{"formula": "NbCuIn2", "sg": "P4/mmm", "case": "point defect V_Nb[0], 32-atom cell, from the pure elements", "xc": "r2SCAN meta-GGA", "formation energy [eV]": 0.34}
{"formula": "Hf10VSnSb4", "sg": "C2", "xc": "PBEsol+DMFT", "highest long-lived on-site d-electron moment in the paramagnetic (PM) phase [μ_B]": 0.491, "maximum instantaneous local moment of a d shell [μ_B]": 1.951}
{"formula": "SrLa2InN", "sg": "P2/m", "case": "Ge substituting for In, 1 in 6", "xc": "HSE06 hybrid DFT", "electronic density of states near the Fermi level (within about 0.4 eV) [states/eV per atom]": 0.307}
{"formula": "La3InO3", "sg": "C2/m", "case": "point defect O_i[0], 28-atom cell", "xc": "r2SCAN meta-GGA", "displacement d_max of the most displaced host atom [Å]": 2.203}
{"formula": "VTaO4", "sg": "P2/c", "case": "point defect Vac_V[0], 24-atom cell", "xc": "r2SCAN+D3(BJ)", "calculated maximum gap around the Fermi energy [eV]": 1.161, "calculated HOMO-LUMO gap [eV]": 0.179}
{"formula": "Ti9Zn3C2N", "sg": "P-3m1", "xc": "PET-MAD-S 1.6 (machine-learned potential)", "VRH shear modulus G [GPa]": 63.65, "Hill Young's modulus E_H [GPa]": 168.2, "highest Gamma-point phonon wavenumber of the calculated cell [cm^-1]": 719.1, "Ti3ZnN–Ti3ZnC mixing energy (Pm-3m endmembers as reference) [meV per atom]": -4.629, "ν (Hill average)": 0.321, "longitudinal wave speed c_L in a polycrystal [km s⁻¹]": 6.764}
{"formula": "Ta4GaC3", "sg": "P6_3/mmc", "case": "point defect N_C (site 1 of 2), 5.56% N", "xc": "r2SCAN meta-GGA", "lattice constant a [Å]": 3.137, "cell parameter along the c axis [Å]": 23.81, "average distance from the dopant site to its 6 nearest neighbors [Å]": 2.287, "per-atom volume change ΔV/V_0 [%]": -0.004}
{"formula": "Ga4Al3N3P4", "sg": "Cm", "case": "point defect C_N (next to 4 Al), 1 in 9", "xc": "PBEsol+D3(BJ)", "remark": "doubtful", "total spin moment m_s of the cell [μ_B]": 0.363, "maximum spin magnetic moment on a single atom [μ_B]": 0.020}
{"formula": "CaLaAsSe", "sg": "R3m", "case": "point defect V_Ca[0], 28-atom cell", "xc": "HSE06 hybrid DFT", "calculated maximum gap around the Fermi energy [eV]": 0.791, "calculated HOMO-LUMO gap [eV]": 0.497, "total spin moment m_s of the cell [μ_B]": 2, "maximum spin magnetic moment on a single atom [μ_B]": 0.408}
{"formula": "ordered Cd0.8Hg0.2Se0.2Te0.8", "sg": "P1", "xc": "DFT-LDA", "remark": "doubtful: the gap is so narrow that the bands may be crossed or inverted", "calculated E_g [eV]": 0.08}
{"formula": "SrIr2Si2", "sg": "I4/mmm", "case": "(100) face, 16.4 Å film", "xc": "r2SCAN meta-GGA", "surface energy σ [J/m^2]": 1.72}
{"formula": "ordered Mg0.25Cd0.75Se", "sg": "P3m1", "xc": "r2SCAN meta-GGA", "calculated maximum gap around the Fermi energy [eV]": 1.446, "calculated HOMO-LUMO gap [eV]": 1.446}
{"formula": "Ruddlesden-Popper Ba2ZrO4", "case": "point defect Sr_Zr, 1 in 5", "xc": "r2SCAN meta-GGA", "lattice constant a [Å]": 4.299, "cell parameter along the c axis [Å]": 13.35, "average distance from the dopant site to its 6 nearest neighbors [Å]": 2.348, "per-atom volume change ΔV/V_0 [%]": 4.028}
{"formula": "Pt2Pd13", "sg": "P-1", "xc": "DFT (PBEsol)", "electronic density of states near the Fermi level (within about 0.4 eV) [states/eV per atom]": 1.695}
{"formula": "AuSn5P4", "sg": "I4/mmm", "case": "(100) surface, 3.9 Å film", "xc": "DFT (PBEsol)", "work function [eV]": 4.69}
{"formula": "A15 V3Ir", "case": "point defect Sn_V, 1 in 24", "xc": "DFT (PBEsol)", "electronic density of states near the Fermi level (within about 0.4 eV) [states/eV per atom]": 0.825}